## BaNbMnSb₂ (space group #119)
PBE results
total magnetic moment per atom: 0.5 μ_B/atom

## HfNbV2O8 (space group P2)
PBEsol results
total magnetic moment per atom: 0.2 μ_B/atom

## Mg₃NiO₄ (space group #221)
LDA+U results
remark: not the ground state; doubtful
total magnetic moment per atom: 0.2 μ_B/atom

## Fe₂CoPt₅ (space group #123)
PBEsol results
total magnetic moment per atom: 1.3 μ_B/atom

## PdPtNi₂ (space group #10)
PBE results
total magnetic moment per atom: 0.5 μ_B/atom

## Fe₄CoPt₂Ni (space group #38), +1.8% [001]/[010] shear strain
PBEsol results
total magnetic moment per atom: 1.7 μ_B/atom

## Mn₂GeMoO₇ (space group #8), (001)-plane biaxial strain: -2%
PBE+U results
total magnetic moment per atom: 0.9 μ_B/atom

## RbLaMn₄As₄ (space group #12), +6.75% [010]/[001] shear strain
PBE results
total magnetic moment per atom: 0.0 μ_B/atom